Computed values

1. the gas-phase reaction RuH2(PF3)4 → RuH2(PF3)3 + PF3: a collision-limit estimate on ωB97M(2)//PBE0-D3(BJ) with Lindemann falloff (remark: not checked against measurements) log k upper limit (base 10, k in s⁻¹) at 300 °C and 100 Pa N2 1.3